First-principles data

r²SCAN gives PtY4PSe2 in P2/m a unscreened plasma energy of free electrons of 2.76 eV, a least unscreened plasma energy over polarisations of 2.29 eV, a lowest plasmon of 15.67 eV, a sunlight absorbed by an opaque piece of 60 %, a daylight through a 10 nm film of 65 % and a width of hyperbolic range of 0.00 eV.

r²SCAN+rVV10 predicts that BiSr4Te3 in Pm-3m has a unscreened plasma energy of free electrons of 2.06 eV, a lowest plasmon of 1.08 eV, a width of clear window above plasmon of 0.00 eV, a sunlight absorbed by an opaque piece of 78 %, a daylight through a 10 nm film of 88 % and a mean interband ε2 from 800 to 2500 nm of 2.8.

r²SCAN predicts that SmPtGa in Pnma has a unscreened plasma energy of free electrons of 3.81 eV, a least unscreened plasma energy over polarisations of 3.12 eV, a lowest plasmon of 14.30 eV, a plasmonic quality −ε1/ε2 at 633 nm of 0.30, a sunlight absorbed by an opaque piece of 40 % and a daylight through a 10 nm film of 35 %.

r²SCAN predicts that LaTa2Ru2 in I4/mmm has a unscreened plasma energy of free electrons of 3.70 eV, a least unscreened plasma energy over polarisations of 3.01 eV, a lowest plasmon of 13.31 eV, a sunlight absorbed by an opaque piece of 45 %, a daylight through a 10 nm film of 22 % and a width of hyperbolic range of 0.00 eV.

r²SCAN gives Zn4NiY5 in P4/mmm a unscreened plasma energy of free electrons of 3.78 eV, a least unscreened plasma energy over polarisations of 3.24 eV, a lowest plasmon of 12.75 eV, a sunlight absorbed by an opaque piece of 46 %, a daylight through a 10 nm film of 31 % and a width of hyperbolic range of 0.00 eV.

r²SCAN gives ScFe2Ge2 in I4/mmm a unscreened plasma energy of free electrons of 3.78 eV, a least unscreened plasma energy over polarisations of 3.69 eV, a lowest plasmon of 17.36 eV, a plasmonic quality −ε1/ε2 at 633 nm of 0.08, a sunlight absorbed by an opaque piece of 46 % and a daylight through a 10 nm film of 30 %.

r²SCAN predicts that FeSi-type ZrSb has a unscreened plasma energy of free electrons of 3.80 eV, a lowest plasmon of 17.26 eV, a sunlight absorbed by an opaque piece of 51 %, a daylight through a 10 nm film of 26 % and a mean interband ε2 from 800 to 2500 nm of 18.

r²SCAN predicts that IrPd2Al4 in Cmmm has a unscreened plasma energy of free electrons of 5.23 eV, a least unscreened plasma energy over polarisations of 4.70 eV, a lowest plasmon of 18.68 eV, a plasmonic quality −ε1/ε2 at 633 nm of 0.13, a sunlight absorbed by an opaque piece of 41 % and a daylight through a 10 nm film of 34 %.

r²SCAN predicts that Pd2CuAu2 in C2/m has a unscreened plasma energy of free electrons of 6.25 eV, a least unscreened plasma energy over polarisations of 5.91 eV, a plasmonic quality −ε1/ε2 at 633 nm of 0.52, a sunlight absorbed by an opaque piece of 34 %, a daylight through a 10 nm film of 29 % and a width of hyperbolic range of 0.00 eV.

r²SCAN predicts that VCrAl in P3m1 has a unscreened plasma energy of free electrons of 2.59 eV, a least unscreened plasma energy over polarisations of 2.53 eV, a lowest plasmon of 18.83 eV, a sunlight absorbed by an opaque piece of 46 %, a daylight through a 10 nm film of 16 % and a width of hyperbolic range of 0.00 eV.

r²SCAN predicts that InNi7As2 in I4/mmm has a unscreened plasma energy of free electrons of 3.83 eV, a least unscreened plasma energy over polarisations of 3.73 eV, a lowest plasmon of 16.60 eV, a plasmonic quality −ε1/ε2 at 633 nm of 0.46, a sunlight absorbed by an opaque piece of 37 % and a daylight through a 10 nm film of 29 %.

r²SCAN+rVV10 gives La5PS4 in I4/mmm a unscreened plasma energy of free electrons of 4.90 eV, a least unscreened plasma energy over polarisations of 4.49 eV, a lowest plasmon of 11.54 eV, a plasmonic quality −ε1/ε2 at 633 nm of 0.12, a sunlight absorbed by an opaque piece of 46 % and a daylight through a 10 nm film of 76 %.

r²SCAN predicts that FeMn2B2 in Cmmm has a unscreened plasma energy of free electrons of 4.28 eV, a least unscreened plasma energy over polarisations of 3.97 eV, a plasmonic quality −ε1/ε2 at 633 nm of 0.25, a sunlight absorbed by an opaque piece of 40 %, a daylight through a 10 nm film of 24 % and a width of hyperbolic range of 0.00 eV.

r²SCAN predicts that Al3RuHf3Si2 in P-62m has a unscreened plasma energy of free electrons of 2.95 eV, a least unscreened plasma energy over polarisations of 2.88 eV, a lowest plasmon of 18.51 eV, a sunlight absorbed by an opaque piece of 46 %, a daylight through a 10 nm film of 21 % and a width of hyperbolic range of 0.00 eV.

r²SCAN predicts that Ba3Pd8Pt in R-3m has a unscreened plasma energy of free electrons of 2.37 eV, a least unscreened plasma energy over polarisations of 1.72 eV, a lowest plasmon of 22.12 eV, a sunlight absorbed by an opaque piece of 47 %, a daylight through a 10 nm film of 26 % and a width of hyperbolic range of 0.00 eV.

r²SCAN predicts that Tc3Nb2Ta in P4/mmm has a unscreened plasma energy of free electrons of 5.62 eV, a least unscreened plasma energy over polarisations of 5.39 eV, a lowest plasmon of 10.94 eV, a sunlight absorbed by an opaque piece of 40 %, a daylight through a 10 nm film of 10 % and a width of hyperbolic range of 0.00 eV.